DFT results

r2SCAN+rVV10 run on S2Te2TiW in P-6m2, +2% axial strain along [11-20] at fixed cross-section finished: net moment = 0.03 μB per atom
SCAN run on HfMnPdRh in F-43m finished: net moment = 1.17 μB per atom
AM05 run on Ge2LuMn2 in Fmmm finished: net moment = 0.75 μB per atom
r2SCAN+SOC run on Co2PdPt in P4/mmm finished: net moment = 1.23 μB per atom
HISS run on FePt2Zn in P4/mmm finished: net moment = 0.92 μB per atom
vdW-DF-C09 run on S4TiV in P2/m, keeping the HfVS4 lattice finished: net moment = 0.17 μB per atom
DFT-HSE06 run on CaNi4O8 in R-3m, -1.5% uniaxial strain along [0001] finished: net moment = 0.15 μB per atom
DFT-PBEsol run on Au2CuV in I-4m2 (remark: not the ground state) finished: net moment = 0.51 μB per atom
DFT-HSE06 run on Co2EuGe2 in I4/mmm finished: net moment = 1.41 μB per atom
DFT-PBEsol run on hcp Co in P63/mmc, uniaxial strain ∥ [1-100]: -1% finished: net moment = 1.58 μB per atom [observed: unstrained Co (hcp, P63/mmc): saturation moment per atom = 1.7 μB]
OFR2 run on AuNi2 in I4/mmm finished: net moment = 0.38 μB per atom
DFT (LDA) run on CeHg in Pm-3m finished: net moment = 0.56 μB per atom
r2SCAN+rVV10 run on O6Ti3V in R3 finished: net moment = 0.10 μB per atom
HISS run on Ga2GeNi9 in P-3m1 finished: net moment = 0.33 μB per atom
PBE0 run on F3InV in Pm-3m finished: net moment = 0.00 μB per atom
DFT-PBEsol run on Mn5Si in R32 finished: net moment = 0.12 μB per atom